Formula & Symmetry & Case & Theory & Magnetization M [μB/atom] \\
\hline
chromous iodide & P2$_1$ & +4.5% biaxial strain in the (010) plane, other dimensions held & PBE+D3(BJ) & 0.0 \\